- wurtzite GaN [P63mc], Rh on Ga's site, net spin 2 μB at charge 0 and 3 μB at charge -1: DD-r²SCAN + one-dimensional multiphonon theory with HSE06 coupling (remark: from an extrapolated curve; other routes probably dominate; depends on where the coupling is taken; such values missed their lab check badly, and real capture can be far faster) direct MPE hole capture cross section at 300 K (initial charge -1) 4.1e-22 cm²
- A-lanthanum oxide, Mn incorporated on the La sublattice (Mn_La), net spin 3 μB at charge +1 and 4 μB at charge 0, in a metastable form at charge 0: HISS + one-dimensional multiphonon theory with HSE06 coupling (remark: one charge is never the lowest (negative U); the host also self-traps holes; from an extrapolated curve; such values missed their lab check badly, and real capture can be far faster) direct MPE hole capture cross section at 300 K (initial charge 0) 1.1e-15 cm²
- low quartz (silica), H-Mg pair (H_i–Mg_Si), net spin 0 μB at charge +1 and 1 μB at charge 0, in a metastable form at charge +1: HSE06 + one-dimensional multiphonon theory (remark: it has rearranged away from the named sites; a lower electronic state was found; one vibration describes it poorly; from an extrapolated curve; other routes probably dominate; such values missed their lab check badly, and real capture can be far faster) electron-capture cross section of the +1 charge state at 300 K, direct multiphonon process 9e-16 cm², electron-capture cross section of the +1 charge state at 150 K, direct multiphonon process 7.2e-16 cm², electron-capture cross section of the +1 charge state at 450 K, direct multiphonon process 1.4e-15 cm², Cn (300 K, direct multiphonon capture, defect charge q = +1 before capture) 1.5e-08 cm³/s, thermal activation energy of σn near 300 K, electron capture at q = +1 0.02 eV
- IGZO [P2/m], Fe incorporated on the Ga sublattice (Fe_Ga), with its cations ordered, net spin 4 μB at charge +1 and 5 μB at charge 0: HISS + one-dimensional multiphonon theory with HSE06 coupling (remark: other routes probably dominate; such values missed their lab check badly, and real capture can be far faster) direct MPE hole capture cross section at 300 K (initial charge 0) 4.6e-17 cm²
- beta-silicon nitride, H-P pair (H_i–P_Si), net spin 0 μB at charge +2 and 1 μB at charge +1, in a metastable form at charge +2: HSE06 + one-dimensional multiphonon theory (remark: a lower electronic state was found; it has rearranged away from the named sites; one charge is never the lowest (negative U); the pair isn't bound at some charges; the carrier changes its orbital on the way; one vibration describes it poorly; such values missed their lab check badly, and real capture can be far faster) direct MPE hole capture cross section at 300 K (initial charge +1) 1.8e-21 cm², direct MPE hole capture cross section at 150 K (initial charge +1) 4.6e-23 cm², direct MPE hole capture cross section at 450 K (initial charge +1) 1.9e-20 cm², hole trapping coefficient at 300 K via direct multiphonon emission, trap charge state +1 prior to capture 2.1e-14 cm³/s, local Arrhenius activation energy of the cross-section for capturing a hole at charge +1, near 300 K 0.15 eV
- monoclinic ZrO2 [P21/c], Te on O's site, on the O site with 3 Zr neighbours at a mean 2.09 Å, net spin 1 μB at charge +3 and 0 μB at charge +2, in a metastable form at charge +3: HSE06 + one-dimensional multiphonon theory (remark: it has rearranged away from the named sites; one charge is never the lowest (negative U); the host also self-traps holes; the repulsion is overstated; depends on where the coupling is taken; such values missed their lab check badly, and real capture can be far faster) direct MPE hole capture cross section at 300 K (initial charge +2) 2.7e-23 cm², direct MPE hole capture cross section at 450 K (initial charge +2) 4.2e-22 cm², hole trapping coefficient at 300 K via direct multiphonon emission, trap charge state +2 prior to capture 1.7e-16 cm³/s, local Arrhenius activation energy of the cross-section for capturing a hole at charge +2, near 300 K 0.17 eV
- 4H-silicon carbide [P63mc], Au interstitial (Au_i), net spin 0 μB at charge +1 and 1 μB at charge 0, in a metastable form at charge +1: HSE06 + one-dimensional multiphonon theory (remark: one charge is never the lowest (negative U); depends on where the coupling is taken; such values missed their lab check badly, and real capture can be far faster) direct MPE hole capture cross section at 300 K (initial charge 0) 5.4e-22 cm², direct MPE hole capture cross section at 150 K (initial charge 0) 1.6e-22 cm², direct MPE hole capture cross section at 450 K (initial charge 0) 1.9e-21 cm², hole trapping coefficient at 300 K via direct multiphonon emission, trap charge state 0 prior to capture 4.9e-15 cm³/s, local Arrhenius activation energy of the cross-section for capturing a hole at charge 0, near 300 K 0.07 eV
- bixbyite indium oxide, Ga incorporated on the In sublattice (Ga_In), on the In site with 6 O neighbours at a mean 2.18 Å, net spin 1 μB at charge +1 and 0 μB at charge 0: HSE06 + one-dimensional multiphonon theory (remark: the host also self-traps holes; from an extrapolated curve; such values missed their lab check badly, and real capture can be far faster) direct MPE hole capture cross section at 300 K (initial charge 0) 5e-17 cm², direct MPE hole capture cross section at 150 K (initial charge 0) 7.4e-18 cm², direct MPE hole capture cross section at 450 K (initial charge 0) 1.2e-16 cm², hole trapping coefficient at 300 K via direct multiphonon emission, trap charge state 0 prior to capture 2.6e-10 cm³/s, local Arrhenius activation energy of the cross-section for capturing a hole at charge 0, near 300 K 0.06 eV
- zinc blende gallium arsenide [F-43m], As antisite on the Ga site (As_Ga), net spin 0 μB at charge +2 and 1 μB at charge +1: HSE06 + one-dimensional multiphonon theory (remark: other routes probably dominate; depends on where the coupling is taken; such values missed their lab check badly, and real capture can be far faster) direct MPE hole capture cross section at 300 K (initial charge +1) 4.6e-20 cm², direct MPE hole capture cross section at 150 K (initial charge +1) 1.8e-21 cm², direct MPE hole capture cross section at 450 K (initial charge +1) 2.7e-19 cm², hole trapping coefficient at 300 K via direct multiphonon emission, trap charge state +1 prior to capture 7.1e-13 cm³/s, local Arrhenius activation energy of the cross-section for capturing a hole at charge +1, near 300 K 0.12 eV
- wurtzite AlN [P63mc], N on Al's site, net spin 0 μB at charge +2 and 1 μB at charge +1: HSE06 + one-dimensional multiphonon theory (remark: a lower electronic state was found; the carrier changes its orbital on the way; such values missed their lab check badly, and real capture can be far faster) direct MPE hole capture cross section at 300 K (initial charge +1) 3.5e-18 cm², direct MPE hole capture cross section at 150 K (initial charge +1) 4.2e-19 cm², direct MPE hole capture cross section at 450 K (initial charge +1) 9.3e-18 cm², hole trapping coefficient at 300 K via direct multiphonon emission, trap charge state +1 prior to capture 3.2e-11 cm³/s, local Arrhenius activation energy of the cross-section for capturing a hole at charge +1, near 300 K 0.07 eV
- β-gallium oxide, C incorporated on the O sublattice (C_O), on the O site with 3 Ga neighbours at a mean 1.87 Å, net spin 1 μB at charge +1 and 0 μB at charge 0: HISS + one-dimensional multiphonon theory with HSE06 coupling (remark: one charge is never the lowest (negative U); other routes probably dominate; such values missed their lab check badly, and real capture can be far faster) electron-capture cross section of the +1 charge state at 300 K, direct multiphonon process 4.8e-18 cm²
- alpha-alumina, O self-interstitial (O_i), net spin 0 μB at charge 0 and 1 μB at charge -1: HISS + one-dimensional multiphonon theory with HSE06 coupling (remark: one charge is never the lowest (negative U); other routes probably dominate; such values missed their lab check badly, and real capture can be far faster) direct MPE hole capture cross section at 300 K (initial charge -1) 1.9e-19 cm²
- monoclinic hafnium oxide, S incorporated on the O sublattice (S_O), on the O site with 3 Hf neighbours at a mean 2.08 Å, net spin 1 μB at charge +1 and 0 μB at charge 0: r²SCAN + one-dimensional multiphonon theory with HSE06 coupling (remark: it has rearranged away from the named sites; one charge is never the lowest (negative U); the host also self-traps holes; depends on where the coupling is taken; such values missed their lab check badly, and real capture can be far faster) direct MPE hole capture cross section at 300 K (initial charge 0) 1.1e-14 cm²
- diamond cubic silicon [Fd-3m], C-vacancy complex (V_Si–C_Si), net spin 1 μB at charge +1 and 0 μB at charge 0: HSE06 + one-dimensional multiphonon theory (remark: the spin is unsure; may be a broken-symmetry spin state; the carrier changes its orbital on the way; from an extrapolated curve; other routes probably dominate; such values missed their lab check badly, and real capture can be far faster) electron-capture cross section of the +1 charge state at 300 K, direct multiphonon process 2.2e-24 cm², electron-capture cross section of the +1 charge state at 450 K, direct multiphonon process 5.3e-22 cm², Cn (300 K, direct multiphonon capture, defect charge q = +1 before capture) 4.6e-17 cm³/s
- zinc monoxide, Zn-site K, net spin 1 μB at charge 0 and 0 μB at charge -1: HSE06 + one-dimensional multiphonon theory (remark: from an extrapolated curve; near or past the s-wave limit, so it only shows fast capture; such values missed their lab check badly, and real capture can be far faster) direct MPE hole capture cross section at 300 K (initial charge -1) 1.6e-13 cm², direct MPE hole capture cross section at 150 K (initial charge -1) 2.7e-13 cm², direct MPE hole capture cross section at 450 K (initial charge -1) 1.1e-13 cm², hole trapping coefficient at 300 K via direct multiphonon emission, trap charge state -1 prior to capture 1.4e-06 cm³/s, local Arrhenius activation energy of the cross-section for capturing a hole at charge -1, near 300 K -0.02 eV
- zinc-blende SiGe [F-43m], Ni on Si's site, an ordered alloy, net spin 2 μB at charge 0 and 1 μB at charge -1: r²SCAN + one-dimensional multiphonon theory with HSE06 coupling (remark: the same atoms are lower as another defect; the spin is unsure; the carrier changes its orbital on the way; from an extrapolated curve; such values missed their lab check badly, and real capture can be far faster) electron-capture cross section of the 0 charge state at 300 K, direct multiphonon process 6.4e-17 cm²